DFT results

cubic Cl₃CsPb was studied in r²SCAN+rVV10, where its heat of formation equals -1.81 eV/atom.
LaAuAl4Ge2 [R-3m] was studied in r²SCAN, where its heat of formation equals -0.55 eV/atom.
CsNa₃O₄Ti [Cmcm] was studied in r²SCAN, where its heat of formation equals -2.20 eV/atom.
LaNaS₂ [Cm] was studied in r²SCAN, where its heat of formation equals -2.12 eV/atom.
O₄Rb₃V [P2₁/m] was studied in r²SCAN, where its heat of formation equals -2.34 eV/atom.
Within HSE06+D3, KNb₃O₁₂Se₂ [R3̄m] is found to have a heat of formation of -2.02 eV/atom.
Within r²SCAN, GeTi₃ [P6̄2m] is found to have a heat of formation of -0.37 eV/atom.
AcO₃Sc [Pnma] was studied in r²SCAN, where its heat of formation equals -3.82 eV/atom.
KO₂Ti [R3̄m] (no spin) was studied in GGA-PBE, where its heat of formation equals -2.31 eV/atom.
CuO₂Rh [P6₃/mmc] was studied in r²SCAN, where its heat of formation equals -0.80 eV/atom.
Within r²SCAN+rVV10, Br₂La₂P [P3̄m1] is found to have a heat of formation of -2.07 eV/atom.
Within r²SCAN+rVV10, brannerite-type CdV2O6 [C2/m] is found to have a heat of formation of -2.34 eV/atom.